We ran r2SCAN-D4/SMD//B3LYP-D4 on the aqueous oxidation of the Si-Si bond of Si(OSiH3)3-SiH3 (a cluster model of silicon under its native oxide) by HO2⁻ (multistep oxidation in 1 M etchant with 3 extra explicit solvent waters) (remark: this method missed its lab check; rough, as its top isn't a saddle) and found that its Gibbs energy barrier at 25 °C (largest rise from the reactants or any minimum reached first) is 33.9 kJ/mol and its log10 of the Eyring rate per bond in s⁻¹ (25 °C, 1 mol/L of etchant) is 6.8. When O_As in zinc-blende indium(III) arsenide is calculated with DD-RSH-CAM, the distance from the O atom to its nearest neighbour, In (charge +1) is 2.18 Å and the displacement of the O atom from the lattice site (charge +1) is 0.48 Å. We ran HSE06 on r2SCAN geometries on an O atom (neighbours Zn at 1.97 Å (which has 3 O), In at 2.12 Å (5 O), Zn at 2.14 Å (5 O), Zn at 2.14 Å (4 O); 2.59 Å from the defect) at interstitial H (charge 0; as H on metal; nearest metals Zn at 1.7 Å, Zn at 1.7 Å, In at 3.0 Å, Ga at 3.3 Å and Zn at 3.7 Å) in amorphous In-Ga-Zn-O (In:Ga:Zn = 5:1:6) (remark: a learned potential made the glass; the structure isn't a minimum in HSE06; this form is never the stable one in HSE06) and found that its net s spin on the atom (in its PAW sphere) is 0.005 electrons and its net p spin on the atom (in its PAW sphere) is 0.148 electrons. We ran r²SCAN on Ge (Fd-3m) with Sb on 1.56% of the Ge sites (6.8×10²⁰ cm⁻³) (periodic array of neutral dopants, at the undoped r2SCAN lattice, no spin-orbit coupling, conduction band edge taken at L) (remark: not checked against measurements) and found that its dopant scattering potential for electrons (rms matrix element times cell volume, between states 0.96 Å⁻¹ apart and 0.02 eV from the band edge) is 7 eV Å³. When the bond-breaking step that turns adsorbed SiHCl₂ into adsorbed SiCl₂ plus hydrogen adatom on Co/Si-terminated CoSi(100) is calculated with r2SCAN+rVV10//rev-vdW-DF2 (remark: not checked against measurements; the slab's lower magnetic state isn't used), the reaction energy (each species adsorbed separately) is 0.32 eV. We ran LAK on r2SCAN geometries on an O atom (bonded to 3 Ga; 2.90 Å from the defect) at interstitial H (charge -1; as H on metal; nearest metals Zn at 1.7 Å, Zn at 1.7 Å, Ga at 2.8 Å, Ga at 3.0 Å and Ga at 3.4 Å) in amorphous In-Ga-Zn-O (In:Ga:Zn = 1:3:2) (remark: such values missed their lab check; a learned potential made the glass; usually not the lowest form at this charge) and found that its quadrupole coupling C_Q of ¹⁷O is 5.18 MHz. We ran r²SCAN on an O atom (bonded to 1 In, 1 Ga and 1 Zn; 2.89 Å from the defect) at interstitial H (charge -1; as H on metal; nearest metals Zn at 1.8 Å, In at 2.0 Å, Ga at 2.8 Å, Ga at 3.1 Å and In at 3.2 Å) in amorphous InGaZnO4 (remark: such values missed their lab check; a learned potential made the glass; usually not the lowest form at this charge) and found that its quadrupole coupling C_Q of ¹⁷O is 4.20 MHz and its field-gradient asymmetry η is 0.79. When gaseous RuMe(CO)2 (name: dicarbonyl(methyl)ruthenium) is calculated with binary-encounter-Bethe (BEB) theory on Hartree-Fock orbitals with an ωB97M-V threshold (remark: not checked against measurements; Hartree-Fock's electronic state may differ from DFT's), the peak total electron-impact ionization cross section is 13.5 Å² and the electron energy at the peak of the ionization cross section is 84 eV. When the gas-phase dissociative ionization e⁻ + Rh(CO)(PMe3) → Rh(PMe3) + CO⁺ + 2 e⁻ is calculated with r2SCAN-D4//ωB97X-D3(BJ) (remark: not checked against measurements), the thermochemical threshold energy at 0 K is 15.88 eV. We ran ωB97M-V/SMD//B3LYP-D4 on Si-N bond scission by aqueous H₃PO₄ in Si(NH₂)₂F-NHSiH₃ (a model cluster for Si3N4) (no further explicit waters, etchant at 1 mol/L, associative path) (remark: this method missed its lab check) and found that its Gibbs energy of the reactant complex relative to the separated reactants (25 °C) is -3.4 kJ/mol, its Gibbs energy of the first transition state relative to the separated reactants (Si-O forms, 25 °C) is 0.3 kJ/mol, its Gibbs energy of the first intermediate relative to the separated reactants (adduct, 25 °C) is -44.0 kJ/mol, its Gibbs energy of the second transition state relative to the separated reactants (H transfer, 25 °C) is -27.5 kJ/mol, its Gibbs energy of the second intermediate relative to the separated reactants (adduct, 25 °C) is -50.7 kJ/mol and its Gibbs energy of the third transition state relative to the separated reactants (Si-N breaks, 25 °C) is -18.0 kJ/mol. We ran PBEsol on Hf₃Nb₂Ga₃ (space group P6₃/mcm) (geometry optimized at the r²SCAN level) and found that its product ρλ of resistivity and mean free path (constant mean free path, along a) is 35.2 ×10⁻¹⁶ Ω m², its product ρλ of resistivity and mean free path (constant mean free path, along c) is 26.1 ×10⁻¹⁶ Ω m² and its product ρλ of resistivity and mean free path (constant mean free path, from the conductivity's mean over directions) is 31.5 ×10⁻¹⁶ Ω m². When a free-standing (001) film of 6 cation layers cut from polar orthorhombic (Pca21) ZrO2 (polar axis c, with 1 × (F⁻ added on the positive face and H⁺ added on the negative face) per 27 Å² cell) is calculated with r2SCAN on r2SCAN+rVV10 geometries (remark: not checked against measurements), the surface energy (mean of both faces, relative to the crystal and free HF at 0 K) is 1.13 J/m2, the energy relative to the bulk monoclinic (P21/c) phase and free HF at 0 K is 363.5 meV per cation and the energy of the crystal that it was cut from relative to the bulk monoclinic (P21/c) phase is 50.0 meV per cation. We ran r2SCAN-D4//ωB97X-D3(BJ) on the gas-phase dissociative electron attachment e⁻ + Ir(Me-amd)(C2H4) → Ir(C2H4)⁻ + Me-amd (Me-amd: N,N'-dimethylacetamidinato) (remark: not checked against measurements; a ground state's spin is unsure) and found that its thermochemical threshold energy at 0 K is 2.81 eV. When the reaction NMe2* → NMe* + CH3* (ligand's decomposition on a metal; following HNMe2 → NMe2* + H) on bare Ir(111) (1.02 nm² cell) is calculated with rev-vdW-DF2//r2SCAN+rVV10 (remark: not checked against measurements), the reaction energy is -0.30 eV and the reaction energy (to the product, at the best site found) is -0.51 eV. We ran ωB97M-V//ωB97X-D3(BJ) on the gas-phase dissociation Ru(chd)(CO)3⁻ (rearranged) → Ru(CO)3⁻ + chd (chd: 1,3-cyclohexadiene) (remark: not checked against measurements) and found that its dissociation energy at 0 K is 1.49 eV. When wurtzite GaN alloyed with Mg and Hf at 8.33% and 8.33% of the cation sites, respectively (fully relaxed, one Ga₄₀Mg₄Hf₄N₄₈ SQS, uniform switching through the layered hexagonal (P6_3/mmc) structure) is calculated with r2SCAN+rVV10 (remark: not checked against measurements), the switching barrier is 340.4 meV per formula unit, the energy of the reversed state relative to the start, with the dopants left in place is 3.3 meV per formula unit and the spontaneous polarization (half the charge switched along c) is 126.6 μC/cm². When CHCHC adsorbed on Ni-terminated δ-Ni2Si(100) (axes b < a < c) is calculated with RPBE//rev-vdW-DF2 (remark: the same calculation in rev-vdW-DF2 missed its lab check), the formation energy (against CH4(g) and H2(g)) is 4.66 eV. When a Br atom (bonded to Al; one of 3 alike) of gaseous aluminium tribromide (AlBr3) (isolated gas-phase molecule) is calculated with r2SCAN ΔSCF on r2SCAN+rVV10 geometries (remark: its lab check passed, but lacked some of these elements), the core-level Br 3d5/2 binding energy (from the vacuum level, calibrated to one measured line) is 76.44 eV, the core-level Br 3d5/2 binding-energy shift (relative to Br bonded to H in gaseous HBr) is -0.92 eV, the initial-state part of the Br 3d5/2 shift (relative to Br bonded to H in gaseous HBr) is 0.00 eV and the final-state (screening) part of the Br 3d5/2 shift (relative to Br bonded to H in gaseous HBr) is -0.92 eV. When the Frank–Shockley partial in GaN (gallium(III) nitride) (space group P6₃mc) (Burgers vector 1/6⟨2-203⟩, line along ⟨11-20⟩, fault plane (0001), core structure: 5/7 ring, with every atom fourfold, dipole array with cores 16 Å apart) is calculated with HSE06 on r2SCAN geometries (remark: this method missed its lab check), the highest filled level above the bulk valence band (over both cores, with a bulk gap of 3.21 eV) is 1.89 eV and the lowest empty level above the bulk valence band (over both cores, with a bulk gap of 3.21 eV) is 2.81 eV. When H adatom defect on a suspended 1T-SnS₂ monolayer is calculated with rev-vdW-DF2, the most stable charge with Fermi level in mid gap is 1 e. We ran transition-state theory on r2SCAN+rVV10 on the reaction [C4H9O3P]H* + MoO2Cl2 → [C4H9O3P]MoO2Cl* + HCl at a full inhibitor layer of butylphosphonic acid (bound by BuPO3H2 + OH* → PC4H10O3* + H2O; 4.7 per nm²) on amorphous Ta2O5 with 4.7 OH per nm² (1.27 nm² cell, gas at 10 Pa) (remark: not checked against measurements; one patch of a glass that a learned potential made; the slab has a lower form; with estimated vibrations) and found that its Arrhenius activation energy of the reaction from the adsorbed state (400 °C) is 0.98 eV, its log10 of the prefactor of the reaction from the adsorbed state in s⁻¹ (400 °C) is 12.6, its log10 of the rate constant of the reaction from the adsorbed state in s⁻¹ (400 °C) is 5.2, its log10 of the reverse rate constant in s⁻¹ (400 °C) is 12.4 and its log10 of the reaction probability per collision (400 °C) is -8.7. We ran r2SCAN+rVV10 on the reaction Si-H + H2O → Si-OH + H2 of one molecule with one Si-H bond in hydrogenated amorphous silicon, with 10% H (modelled as H12Si108) (at one 1.49 Å bond picked as typical, with the attacked Si bonded to H at 1.49, H at 1.49, Si at 2.34 and Si at 2.36 Å, and the leaving H to 1 Si, in the product) (remark: a learned potential made the glass) and found that its Bader charge of the attacked Si is 1.56 e and its Bader charge of the molecule's O is -1.47 e. We ran rev-vdW-DF2//r2SCAN+rVV10 on EtCOOH adsorbed on hydroxylated α-Al2O3(0001), with 15.3 bridging OH per nm² (coverage 0.73 per nm², intact) (remark: not checked against measurements) and found that its adsorption energy (negative if bound) is -0.97 eV. We ran PBEsol + Landauer transport on the Σ31 (51-60)[0001] symmetric tilt grain boundary in hcp Ru (remark: the same calculation in r2SCAN missed its lab check; a lower structure may exist) and found that its specific resistance is 0.686 fΩ m², its mean electron reflection probability is 49.6 % and its Landauer conductance per area is 0.7222 ×10¹⁵ S/m².